DFT results

According to PBEsol ΔSCF on r²SCAN+rVV10 geometries, a Se atom (in HSe; bonded to H, and to Si and Ti of the surface) of reacted H2Se (split into HSe (on Si and Ti) and H (on Si and Ti)) on pristine C54 TiSi2(001) (θ = 0.64 nm⁻²) (remark: not checked against measurements; the thin slab distorts; the surface is metastable, as it has a lower form; other products may be lower) has a XPS chemical shift of Se 3d5/2 vs. Se bonded to 2 H in H2Se(g) (adsorbate-free surface work function added) of -3.75 eV.